DFT results

Task: estimate the PBEsol result for Sc6FeInTe [P-6].
Answer: calculated density 4.96 g/cm3, decomposition energy ΔE_d (compound minus competing phases) 7 meV per atom and electronic DOS g(E_F) 1.00 per eV per atom

Q: What does r2SCAN give for the K-Pd-Au compound K₃PdAu₅ [P3̄m1]?
A: The calculated density is 10.12 g/cm3, the decomposition energy ΔE_d (compound minus competing phases) is -3 meV per atom, the cohesive energy (E_coh) is 2.98 eV/atom and the electronic DOS g(E_F) is 0.23 per eV per atom.

Task: estimate the r2SCAN+rVV10 result for HgMoAsPSe2 [P3m1] (no spin).
Answer: calculated density 6.88 g/cm3

Task: estimate the r2SCAN+U result for yttrium nickel zirconium oxide (Y₄Ni₃ZrO₁₄) [R3̄m].
Answer: calculated density 5.66 g/cm3 and decomposition energy ΔE_d (compound minus competing phases) 107 meV per atom

Task: estimate the r2SCAN result for titanium palladium antimonide (Ti₇Pd₉Sb₉) [C2].
Answer: calculated density 7.56 g/cm3, decomposition energy ΔE_d (compound minus competing phases) 8 meV per atom, cohesive energy (E_coh) 4.35 eV/atom and electronic DOS g(E_F) 0.42 per eV per atom

Q: What does r2SCAN give for NiSi₄P₃ [R3m]?
A: The calculated density is 3.08 g/cm3, the decomposition energy ΔE_d (compound minus competing phases) is 76 meV per atom, the cohesive energy (E_coh) is 4.37 eV/atom and the electronic DOS g(E_F) is 0.20 per eV per atom.

Task: estimate the r2SCAN+U result for Cu2SO4 [Fddd].
Answer: calculated density 4.24 g/cm3 and decomposition energy ΔE_d (compound minus competing phases) 39 meV per atom
In experiments on it, the density is 3.605 g/cm³.

Task: estimate the r2SCAN result for tantalum cobalt aluminum germanide (Ta₄Co₄AlGe₃) [P4̄3m].
Answer: calculated density 10.91 g/cm3, decomposition energy ΔE_d (compound minus competing phases) 99 meV per atom, cohesive energy (E_coh) 5.87 eV/atom and electronic DOS g(E_F) 0.84 per eV per atom

Q: What does r2SCAN give for CdB₄N₄ [P6̄m2]?
A: The calculated density is 3.35 g/cm3, the decomposition energy ΔE_d (compound minus competing phases) is 33 meV per atom, the cohesive energy (E_coh) is 6.19 eV/atom and the electronic DOS g(E_F) is 0.04 per eV per atom.

Q: What does r2SCAN give for the Sc-Mg-Au compound ScMgAu₂ [Fm3̄m]?
A: The calculated density is 10.49 g/cm3, the decomposition energy ΔE_d (compound minus competing phases) is -19 meV per atom, the cohesive energy (E_coh) is 3.91 eV/atom and the electronic DOS g(E_F) is 0.47 per eV per atom.

Task: estimate the r2SCAN+rVV10 result for tantalum tungsten silicide (TaWSi₄) [P4/mmm].
Answer: calculated density 9.53 g/cm3, decomposition energy ΔE_d (compound minus competing phases) 39 meV per atom, cohesive energy (E_coh) 6.37 eV/atom and electronic DOS g(E_F) 0.18 per eV per atom

Task: estimate the r2SCAN result for Li2Mg2SiTe [R-3m].
Answer: calculated density 2.74 g/cm3, decomposition energy ΔE_d (compound minus competing phases) 63 meV per atom and cohesive energy (E_coh) 2.89 eV/atom

Task: estimate the PBEsol result for praseodymium nickel aluminum silicide (PrNi₂AlSi₂) [Cmmm].
Answer: calculated density 6.30 g/cm3 and electronic DOS g(E_F) 0.33 per eV per atom

Q: What does r2SCAN+rVV10 give for Zn2InPSe2 [R3m]?
A: The calculated density is 5.10 g/cm3, the decomposition energy ΔE_d (compound minus competing phases) is 22 meV per atom and the cohesive energy (E_coh) is 3.14 eV/atom.

Task: estimate the r2SCAN result for LiYMgWN₄ [I4̄].
Answer: calculated density 5.92 g/cm3 and cohesive energy (E_coh) 5.44 eV/atom

Q: What does r2SCAN+U give for Na₃CaFe₂(PO₄)₃ [Cmcm]?
A: The calculated density is 3.47 g/cm3 and the decomposition energy ΔE_d (compound minus competing phases) is 9 meV per atom.